Simulation summary

Task: estimate the TASK on r²SCAN geometries result for rutile GeO2 (P42/mnm) with H on 1.04% of the O sites (7.5×10²⁰ cm⁻³) (periodic array of neutral dopants, at the undoped r2SCAN lattice, no spin-orbit coupling) (remark: not checked against measurements).
Answer: spectral weight kept by the unfolded band (at the Fermi surface) 60 %, share of the band on H (at the Fermi surface) 0.6 % and share of the band on the replaced atom before doping (at the Fermi surface) 0.4 %

Q: What does r²SCAN give for sulfur-doped InSb (F-43m) with a dopant concentration of 9.0×10²⁰ atoms/cm³ (6.25% of the antimony replaced) (periodic array of neutral dopants, at the undoped r2SCAN+rVV10 lattice, no spin-orbit coupling) (remark: not checked against measurements)?
A: The spectral weight kept by the unfolded band (at the Fermi surface) is 68 %, the share of the band on S (at the Fermi surface) is 5.1 % and the share of the band on the replaced atom before doping (at the Fermi surface) is 2.9 %.

Q: What does HSE06 on r²SCAN geometries give for BAs (F-43m) with 6.25% of the B atoms replaced by Zn (2.3×10²¹ cm⁻³) (periodic array of neutral dopants, at the undoped r2SCAN lattice, no spin-orbit coupling) (remark: not checked against measurements)?
A: The spectral weight kept by the unfolded band (at the Fermi surface) is 64 %, the share of the band on Zn (at the Fermi surface) is 8.8 % and the share of the band on the replaced atom before doping (at the Fermi surface) is 2.8 %.